First-principles data

Within r2SCAN+rVV10, BeInAlSe2S2 (C2) is found to have a mean electron effective mass of 0.25 electron masses.
ordered In0.75Al0.25As0.25Sb0.75 (P3m1) was studied in PET-OMAD-S (machine-learned potential), where its shear modulus (Hill average) equals 21.64 GPa, its Young's modulus (Hill average) equals 56.10 GPa, its elastic constant C11 equals 74.87 GPa, its elastic constant C12 equals 33.70 GPa, its elastic constant C13 equals 26.47 GPa and its elastic constant C33 equals 90.08 GPa.
Zn6SeTe5 (P-4m2) was studied in Stillinger-Weber (force field), where its bulk modulus equals 58 GPa.
Within DFT-r2SCAN, AgCl3Na2 (Immm) (biaxially strained by -2% in the (001) plane) (remark: without LO-TO splitting) is found to have a highest zone-center phonon frequency of 226 cm⁻¹.
Cl5CrLi2O (Cm) was studied in DFT-HSE06 (remark: without LO-TO splitting), where its highest zone-center phonon frequency equals 1107 cm⁻¹.
CaYCuGa (F-43m) was studied in DFT-PBEsol, where its lowest optical phonon at the zone centre (negative if imaginary) equals 77.43 cm⁻¹, its electron-phonon coupling constant λ equals 0.689 and its electrons' mean free path at 300 K equals 3.209 nm.
AgInSb (P4/nmm) was studied in DFT-PBEsol, where its formation energy equals 0.0 eV per atom.
CaO5PbZr (P-1) (uniaxial strain ∥ [100]: +2.4%) was studied in DFT-PBEsol (remark: without LO-TO splitting), where its highest zone-center phonon frequency equals 680 cm⁻¹.